{"compound": "Fe adatom on a free-standing 1H-WS2 monolayer containing a single top-layer S vacancy", "system": "landing site when arriving from above", "method": "r2SCAN+rVV10", "remark": "this method missed its lab check", "height above the mid-plane of the sheet [angstrom]": 1.83}
{"compound": "one Hf atom on free-standing monolayer h-BN with a divacancy", "method": "HSE06+rVV10 on r2SCAN+rVV10 geometries", "remark": "not checked against measurements; leaving the opening costs more", "penetration barrier through the sheet from the landing site [eV]": 1.13}
{"compound": "aqueous [Pb(C2H4NO2)(H2O)3]⁺", "system": "roughly square pyramidal, singlet, ligand bound by 1 amine N and 1 carboxyl O; ligand, in any protonation state: glycinate", "method": "B3LYP-D4/C-PCM with no outer waters", "maximum harmonic vibrational wavenumber [cm⁻¹]": 3835}
{"compound": "Ir", "space_group": "Fm-3m", "system": "substitutional Al solute on the Ir site at a coherent (111) twin boundary", "method": "r2SCAN meta-GGA", "aluminum Bader net charge at the nearest site to the fault plane [e]": 2.31, "nearest-neighbor distance of Al on the site nearest the fault plane [angstrom]": 2.707, "Bader charge of Al far from the fault [e]": 2.32, "d_NN(Al) far from the fault [angstrom]": 2.703, "relaxation volume Ω_rel in the bulk-like region distant from the fault [Å³]": -0.7}
{"compound": "gaseous MoBr5⁻", "system": "triplet, anion of: molybdenum pentabromide", "method": "ωB97M-V//ωB97X-D3(BJ)", "remark": "the singlet is spin-contaminated, so the true gap is probably about twice this", "ΔE_elec(singlet − triplet) [eV]": 0.36}
{"compound": "bare Ru(0001)", "system": "ordered monolayer of the phosphonic acid C11H26NO3P (R-PO(OH)2 → RPO3H* + ½ H2, R = 11-aminoundecyl)", "method": "r2SCAN+rVV10 on rev-vdW-DF2 geometries", "remark": "not checked against measurements; a small difference, which magnifies errors", "incremental reaction energy per added molecule (3.17 → 3.97 nm⁻², negative if exothermic) [eV]": -3.8, "incremental reaction energy per added molecule (3.97 → 4.54 nm⁻², negative if exothermic) [eV]": -4.2}
{"compound": "one F atom replacing one O atom in amorphous In-Ga-Zn oxide (In:Ga:Zn atomic ratio 2:1:1)", "system": "fourfold O site in the pristine host, with Zn at 1.98 Å and In at 2.07, 2.15 and 2.28 Å", "method": "HSE06 (relaxed in HSE06)", "remark": "a learned potential made the glass; not checked against measurements; one site in one model", "O-vacancy filling reaction energy vs. ½F2 (q_empty = 0, q_filled = +1, E_F at CBM, favorable below zero) [eV]": -3.95, "O-vacancy filling reaction energy vs. ½F2 (q_empty = +2, q_filled = +1, E_F at CBM, favorable below zero) [eV]": -4.35}
{"compound": "fcc Rh Σ5 (310)[001] symmetric tilt grain boundary with H segregant", "system": "solute in interstitial positions, 1.09 per nm² of boundary area", "method": "r2SCAN + Landauer transport", "remark": "this method missed its lab check on pure metals' clean boundaries; may not be converged", "Δγ_GB (specific resistance change from the clean GB) [fΩ m²]": 0.004, "RA product [fΩ m²]": 0.528, "1 − T̄ (T̄ = mean electron transmission probability) [%]": 55.5, "conductance per area from the Landauer formula [×10¹⁵ S/m²]": 1.051}
{"compound": "amorphous MgSiO3 network", "system": "reaction Mg-O + H2O → Mg-OH + H-O of one molecule with one Mg-O bond, mean from a sample of 2 typical bonds", "method": "r2SCAN+rVV10", "remark": "barely checked against measurements; a learned potential made the glass; probably about 0.2 eV too low, to judge by coupled cluster on molecules; the search is unsure in glasses with a metal; many such bonds gave no path; the molecule may have easier ways to react; at some sites the attacked bond doesn't fully break; at some sites the product is barely a minimum", "barrier height ΔE‡ relative to the infinitely separated molecule and glass [eV]": 0.64}
{"compound": "β-Si3N4(0001) (surface coverage per nm²: 6.0 Cl, 6.0 NH)", "system": "reaction Cl* + BuSH → SBu* + HCl (BuSH = butanethiol), supercell area 1.50 nm², p_gas = 10 Pa", "method": "transition-state theory on r2SCAN+rVV10", "remark": "not checked against measurements", "Arrhenius desorption energy E_des of the gaseous product, T = 250 °C [eV]": 0.15, "log10 of the attempt frequency for desorption of the volatile product in s⁻¹ at 250 °C": 14.2, "log10 of the desorption rate constant of the gaseous product in s⁻¹ at 250 °C": 12.8}
{"compound": "InAl7N8", "space_group": "Cm", "system": "B at an interstitial site, chemically ordered alloy", "method": "DD-RSH-CAM", "shortest B–N separation, defect charge +3 [angstrom]": 1.46, "shortest B–N separation, defect charge +2 [angstrom]": 1.55, "shortest B–N separation, defect charge +1 [angstrom]": 1.61, "shortest B–N separation, defect charge 0 [angstrom]": 1.34, "shortest B–N separation, defect charge -1 [angstrom]": 1.41}
{"compound": "V_O near the a-SiO2/a-InGaZnO4 interface, model 2", "system": "site in the amorphous InGaZnO4 film, 3.2 Å off interface 1, bonds to 2 gallium and 1 zinc", "method": "HISS", "remark": "one site in one model; a metastable level in HSE06; the glass itself may hold the carrier; not converged with the cell's size; the same calculation in HSE06 missed its lab check", "(+1/0) charge transition level above the VBM of amorphous InGaZnO4 [eV]": 2.64}
{"compound": "the gas-phase ion-pair formation e⁻ + MoOBr → MoO⁺ + Br⁻ + e⁻", "method": "PBE0-D3(BJ)//ωB97X-D3(BJ)", "remark": "not checked against measurements; a ground state's spin is unsure", "thermodynamic energy threshold E_thr at 0 K [eV]": 8.43}
{"compound": "fully oxygen-covered TiN(111), with the O adatoms extending the N sublattice and a third of them carrying H", "system": "C atom (in CH3O3S, which has no bond to the surface; bonded to 3 H and S) of reacted MeSO3H (split into CH3O3S (with no bond to the surface) and H (on O)), θ = 1.08 nm⁻²", "method": "r2SCAN ΔSCF on r2SCAN+rVV10 geometries", "remark": "not checked against measurements; an idealized termination; other products may be lower; the hole is probably overscreened in this small cell; a charge-transfer final state, so the main line may lie higher", "core-level C 1s binding-energy shift (relative to C bonded to 3 H and S in gaseous MeSO3H, after adding the adsorbate-free surface's work function) [eV]": -2.06, "final-state (screening) part of the C 1s shift (relative to C bonded to 3 H and S in gaseous MeSO3H, after adding the adsorbate-free surface's work function) [eV]": -0.82}
{"compound": "hexagonal La2O3", "system": "N incorporated on the O sublattice, most stable configuration of each charge state", "method": "DD-r2SCAN", "remark": "the supercell may bias an open shell's anisotropy; not checked against measurements", "P_min (q = 0), lowest principal value of the elastic dipole tensor P_ij (P > 0 for expansion) [eV]": 2.5, "intermediate eigenvalue of the elastic dipole tensor in charge state 0 (positive for lattice expansion) [eV]": 3.1, "elastic dipole tensor, max. principal value (q = 0, > 0 for expansion) [eV]": 3.1}
{"compound": "tetragonal (P42/nmc) ZrO2 with N on 3.12% of the anion sites and F on 3.12% of the anion sites", "system": "fully relaxed Zr32O60N2F2 supercell", "method": "HSE06 hybrid DFT", "remark": "not checked against measurements", "min(a_pc, b_pc, c_pc) [angstrom]": 5.087, "middle pseudocubic lattice parameter [angstrom]": 5.088, "longest edge of the pseudocubic cell [angstrom]": 5.214}